monoclinic Ga2O3, substitutional zinc impurity at the gallium site neighboring lithium at an interstitial site (Zn_Ga–Li_i), charge +2, spin 1, on the Ga site with 4 O at a mean 1.84 Å, about Cs symmetry, nucleus: Ga with 4 O at 1.83 to 1.86 Å, 3.25 Å from the atom with the most spin
functional: r2SCAN on HSE06 geometries
nuclear quadrupole coupling constant (NQCC) of gallium-69: -18.1 MHz
atomic spin population (Voronoi partitioning): -0.005 electrons